Simulation summary

LAK ΔSCF on r2SCAN geometries gives the mean line of the regular Ta atoms inside the electrode in a stack of TaN(001)/monoclinic HfO2(001)/TaN(001) (remark: one small model of the interface; the stack has a lower, rebuilt form) a shift in Ta 4f core-electron binding energy (CEBE) on going from TaF5 gas (vacuum-level zero) to the solid (Fermi-level zero) of -11.87 eV. PBEsol ΔSCF on r2SCAN geometries gives a Ta atom (bonded to 5 N at 2.04 to 2.31 Å; 2.0 Å from the defect's centre; in the electrode's outer plane) at an O vacancy (2.0 Å into the amorphous Al2O3 from the electrode's outer plane) in a stack of amorphous Al2O3 between TaN(001) electrodes with 4.8 more O per nm² (remark: atoms' shifts narrowly missed their lab check; one small model of the interface; the stack has a lower, rebuilt form; a lower structure may be missing) a shift in Ta 4f core-electron binding energy (CEBE) on going from TaF5 gas (vacuum-level zero) to the solid (Fermi-level zero) of -11.35 eV, a Ta 4f core-level shift (CLS) referenced to the mean binding energy within the electrode in the absence of the defect of -0.07 eV, an initial-state (IS) core-level shift ΔE_IS of Ta 4f, with the mean binding energy inside the electrode of the defect-free system taken as zero of 0.00 eV and a final-state (FS) part of the tantalum 4f photoemission shift from the average line inside the electrode before the defect is introduced of -0.07 eV. LAK ΔSCF on r2SCAN geometries predicts that a Ta atom (bonded to 6 O at 1.86 to 2.22 Å; 3.5 Å into the amorphous Ta2O5 from the electrode's outer plane) in a stack of a-Ta2O5 between two TiN(001) contacts (5.2 extra O/nm²) (remark: atoms' shifts narrowly missed their lab check; one small model of the interface; the oxide's binding energies are probably too high) has a shift in Ta 4f core-electron binding energy (CEBE) on going from TaF5 gas (vacuum-level zero) to the solid (Fermi-level zero) of -10.24 eV.